Simulation summary

formula & space group & method & result \\
\hline
Ca2GeSe4 & Ama2 & DFT (r2SCAN) & crystallographic density D$_x$ 4.167 g/cm3; average nearest-neighbor distance 2.519 angstrom; lattice parameter along the a axis 10.06 angstrom; lattice parameter b 10.36 angstrom; lattice constant c 7.170 angstrom; mean distance between the calcium site and the 8 closest atoms 3.178 angstrom \\
SnSSe & I2$_1$2$_1$2$_1$, No. 24 & DFT (r2SCAN) & crystallographic density D$_x$ 4.143 g/cm3; average nearest-neighbor distance 2.459 angstrom; lattice parameter along the a axis 5.922 angstrom; lattice parameter b 6.103 angstrom; lattice constant c 10.19 angstrom; mean distance between the tin site and the 4 closest atoms 2.479 angstrom \\